Simulation summary

When an O atom (neighbours Ga at 1.89 Å (which has 4 O), Ga at 1.95 Å (4 O), Ga at 1.99 Å (5 O); H at 1.54 Å; 1.54 Å from the defect) with the most spin in its sphere at interstitial H (charge 0; as H on metal; nearest metals Ga at 1.8 Å, Ga at 1.9 Å, Ga at 2.4 Å, Ga at 2.9 Å and Ga at 3.0 Å) in Ga2O3 (amorphous) is calculated with HSE06 on r2SCAN geometries (remark: a learned potential made the glass; the structure isn't a minimum in HSE06; this form is never the stable one in HSE06), the ¹⁷O isotropic hyperfine coupling constant is -162 MHz, the smallest-magnitude ¹⁷O A-tensor principal component is -120 MHz, the ¹⁷O hyperfine coupling A_yy (intermediate-magnitude principal value) is -121 MHz and the principal ¹⁷O hyperfine coupling constant of largest magnitude is -247 MHz.
When GaN (P63mc) (wurtzite structure, in shear on (0001) along [2-1-10], other stresses relaxed) is calculated with RPBE, the Cauchy shear stress at 1.4% shear strain is 1.21 GPa, the Cauchy shear stress at 3.5% shear strain is 3.03 GPa, the Cauchy shear stress at 7% shear strain is 5.96 GPa, the Cauchy shear stress at 10.5% shear strain is 8.70 GPa, the Cauchy shear stress at 14% shear strain is 11.2 GPa and the Cauchy shear stress at 17.5% shear strain is 13.3 GPa.
When the reaction Al(iPr-amd)Cl2* → AlCl2* + iPr-amd* on Al-terminated θ-CuAl2(001) (iPr-amd: N,N'-diisopropylacetamidinate) is calculated with RPBE//rev-vdW-DF2 (remark: this method puts whole depositions too far uphill), the ΔE of reaction with adsorbates at infinite separation is -0.97 eV.
When RuO3* → RuO2* + O* on Ru(0001) precovered with 9.8 O/nm² (1.02 nm² surface supercell) is calculated with harmonic transition-state theory on RPBE//rev-vdW-DF2, the log10(k_1/s⁻¹), forward step, T = 200 °C is 9.5, the log10(k_1/s⁻¹), forward step, T = 300 °C is 10.2, the log10(k_1/s⁻¹), forward step, T = 400 °C is 10.7 and the log10 of the reverse rate constant in s⁻¹ at 300 °C, per site at unit coverages is 5.7.
When HCOOH adsorbed on Si(100)-(2×1), with one NH2 and one H on each dimer, and every NH2 on the same side of the row (coverage 0.85 per nm², intact) is calculated with r2SCAN+rVV10 (remark: not checked against measurements; at best metastable, as a reacted form is lower in r2SCAN+rVV10), the E_slab+ads − E_slab − E_ads,free is -0.68 eV.
When an O atom (bonded to 3 Mo of the surface) of reacted CO2 (split into O (on Mo) and CO (on Mo)) on pristine Mo(110) (at a coverage of 0.89/nm²) is calculated with RPBE ΔSCF on r2SCAN+rVV10 geometries (remark: other products may be lower), the O 1s binding energy (referenced to the Fermi level, calibrated to one measured line) is 530.34 eV.
When the reaction Ru(tmm)(CO)3 → C7H5O3Ru* + H* (by C-H scission; Ru(tmm)(CO)3 = tricarbonyl(trimethylenemethane)ruthenium) at a full inhibitor layer of butanethiol (bound by BuSH → C4H9S* + ½ H2; 5.4 per nm²) on bare Pt(111) surface (1.67 nm² supercell, gas pressure 10 Pa) is calculated with transition-state theory on r2SCAN+rVV10 (remark: not checked against measurements; a surface atom is drawn up, over an unknown barrier; from a constrained structure, not a true saddle; the final products' energy is unknown; with estimated vibrations), the log10 of the site-normalised net rate (s⁻¹) at 150 °C, parallel reactions not considered is -47.5, the log10 of the site-normalised net rate (s⁻¹) at 250 °C, parallel reactions not considered is -38.8 and the log10 of the site-normalised net rate (s⁻¹) at 350 °C, parallel reactions not considered is -32.9.
When Ni at an interstitial site (Ni_i) in h-BN (P63/mmc, no. 194) is calculated with hybrid DFT (HSE06) (remark: a lower state may be missing; a charge may not be stable; this method missed its lab check), the lower limit of the stable charge states is -2 e.
When an In atom (bonded to 6 O; 2.71 Å from the defect) at interstitial H (charge +1; as a hydroxyl; nearest metals Zn at 2.4 Å, Zn at 2.5 Å, Ga at 2.6 Å, In at 2.7 Å and In at 2.8 Å) in a-InGaZnO (In:Ga:Zn = 4:2:3) is calculated with HSE06 on r2SCAN geometries (remark: such values missed their lab check, which had only other elements; a learned potential made the glass), the C_Q(¹¹⁵In) is 252 MHz.
When an In atom (bonded to 6 O; 2.64 Å from the defect) at interstitial H (charge -1; as a hydroxyl; nearest metals In at 2.6 Å, In at 2.6 Å, Zn at 2.7 Å, Zn at 2.8 Å and Zn at 3.0 Å) in amorphous In-Ga-Zn oxide (In:Ga:Zn = 2:1:2) is calculated with DFT (r2SCAN) (remark: not checked against measurements; a learned potential made the glass; it may ionize in a larger cell; metals trap two of the electrons, and in HSE06 such forms are almost never as stable as charge +1; includes a lasting rearrangement of the glass; without the cell's charged background, about 0.2 eV higher per unit of positive charge; with the core hole its sign may differ), the In 1s XPS binding energy shift (initial-state approximation) referenced to the mean of all In sites in the defect-free film is -0.27 eV and the initial-state ΔBE(In 1s) vs. the same atom without the defect is 0.24 eV.
When cleavage of bromine from surface-bound TiBr4, with TiBr3 and Br both staying adsorbed, on C54-TiSi2(111) terminated by silicon is calculated with rev-vdW-DF2 (remark: this method puts whole depositions too far uphill), the ΔE of reaction with adsorbates at infinite separation is -0.23 eV.
When an In atom (bonded to 5 O; to 6 O without the defect; 2.46 Å from the defect) at an O vacancy holding one H (charge -1; as H on metal; the missing O was bonded to 2 In and 2 Zn; nearest metals In at 2.0 Å, Zn at 2.0 Å, In at 2.5 Å, Zn at 2.8 Å and Ga at 3.6 Å) in InGaZnO4 (amorphous) is calculated with DFT (r2SCAN) (remark: not checked against measurements; a learned potential made the glass; it may ionize in a larger cell; metals trap two of the electrons, and in HSE06 such forms are almost never as stable as charge +1; without the cell's charged background, about 0.2 eV higher per unit of positive charge; with the core hole its sign may differ), the In 1s XPS binding energy shift (initial-state approximation) referenced to the mean of all In sites in the defect-free film is -0.04 eV and the initial-state ΔBE(In 1s) vs. the same atom without the defect is 0.54 eV.